Computed values

Q: What does r²SCAN+rVV10 give for an Ir4Si5(001)/rhombohedral InSe(0001) stack?
A: The shortest interatomic distance across the interface is 2.39 angstrom and the interface dipole is 0.08 eV.

Q: What does r²SCAN+rVV10 give for a TaAs2(10-1)/YNiSb(110) stack?
A: The shortest interatomic distance across the interface is 2.25 angstrom and the interface dipole is 1.35 eV.

Q: What does r²SCAN+rVV10 give for a CoPt(001)/BaSe3(001) stack?
A: The shortest interatomic distance across the interface is 2.31 angstrom and the interface dipole is -0.25 eV.

Q: What does r²SCAN+rVV10 give for Pm-3m ScPd3(110) on Fm-3m Li2Te(111)?
A: The shortest interatomic distance across the interface is 2.58 angstrom and the interface dipole is 1.41 eV.